First-principles data

yttrium bismuth oxide Y6BiO12 (R-3, rhombohedral)
functional: DFT (r2SCAN)
hole mass (in the ab plane): 3.8 m_e
hole mass (along c): 5.9 m_e

Sc3CS2 (Immm, orthorhombic)
functional: DFT (r2SCAN)
elastic constant (C11): 247 GPa
elastic constant (C12): 45.1 GPa
elastic constant (C13): 71.7 GPa
elastic constant (C22): 276 GPa
elastic constant (C23): 52.3 GPa
elastic constant (C33): 202 GPa

intermetallic Sr2CuAu3Ga4 (P-4m2, tetragonal)
functional: DFT (r2SCAN)
interband ε2 (3 eV): 5.9
interband ε2 (5 eV): 5.8

rubidium cadmium zirconium fluoride RbCdZrF7 (Cmcm, orthorhombic)
functional: DFT (r2SCAN)
field gradient Vzz (Rb): -4.32 ×10²¹ V/m²
field gradient's asymmetry (Rb): 0.62
quadrupole coupling size (Rb): 14.0 MHz
highest NQR line (Rb): 7.41 MHz
field gradient Vzz (Cd): -4.27 ×10²¹ V/m²
field gradient's asymmetry (Cd): 0.97

cesium thallium indium chloride Cs3Tl2InCl6 (C2/m, monoclinic)
functional: r²SCAN+SOC
valence spin splitting: 0.00 meV
valence spin splitting coefficient α: 0.00 eV Å
conduction spin splitting: 0.00 meV
conduction spin splitting coefficient α: 0.00 eV Å

intermetallic La2MgCu4Ga3 (P-4m2, tetragonal)
functional: DFT (r2SCAN)
remark: metallic, and in good metals electrons carry most of the heat
bulk over shear modulus: 3.01
longitudinal sound speed: 4.17 km/s
transverse sound speed: 2.00 km/s
mean sound speed: 2.25 km/s
Debye temperature: 251 K
minimum lattice thermal conductivity: 0.64 W/(m K)

Na2CuCl4 (C2/m)
functional: DFT (r2SCAN)
energy above hull: 17 meV/atom
cohesive energy: 3.11 eV/atom
density: 2.51 g/cm³

calcium gallium vanadium oxide Ca2GaVO6 (P21/c, monoclinic)
functional: DFT (r2SCAN)
electrons per atom (filled shells, Ga 4s): 0.5
band centre from the valence band top (filled shells, Ga 4s): -6.10 eV
electrons per atom (filled shells, Ga 4p): 0.7
band centre from the valence band top (filled shells, Ga 4p): -3.86 eV
electrons per atom (filled shells, V 3d): 2.9
band centre from the valence band top (filled shells, V 3d): -3.51 eV

intermetallic ScZrGa (P63/mmc, hexagonal)
functional: DFT (r2SCAN)
colour CIELAB (L*): 73
colour CIELAB (a*): 4
colour CIELAB (b*): 0.00
colour CIELAB (C*): 4

strontium rhodium tin arsenide Sr2Rh4Sn3As (P-4m2, tetragonal)
functional: DFT (r2SCAN)
absorption of a small sphere in water (400 to 700 nm): 27 μm²/μm³
absorption of a small sphere in water (700 to 1350 nm): 5.5 μm²/μm³

cesium thallium chloride CsTl3Cl4 (Cmmm, orthorhombic)
functional: r²SCAN+rVV10
calculated least direct gap with spin-orbit coupling: 2.78 eV

intermetallic Y2NiZn5 (Cmcm, orthorhombic)
functional: DFT (r2SCAN)
resistivity times mean free path along worst axis: 33.4 ×10⁻¹⁶ Ω m²

La2Ni4AgSi3 (P-4m2)
functional: DFT (r2SCAN)
permittivity at 633 nm (ε1): 0.06
permittivity at 633 nm (ε2): 18

C14H13N3O6 (P21, monoclinic)
functional: r²SCAN+rVV10
electron mass (along b): 10 m_e
electron mass (along a): 24 m_e

C7H5NO5 (P-1, triclinic)
functional: r²SCAN+rVV10
elastic constant (C44): 21.1 GPa
elastic constant (C55): 12.9 GPa
elastic constant (C66): 16.0 GPa
elastic constant (C14): -2.1 GPa
elastic constant (C15): 5.9 GPa
elastic constant (C16): -7.9 GPa

Ge2Ta2O8(SO4) (Cc, monoclinic)
functional: DFT (r2SCAN)
nearest neighbours (S–O): 1.45 Å
nearest neighbours (Ge–O): 1.72 Å
nearest neighbours (Ta–O): 1.86 Å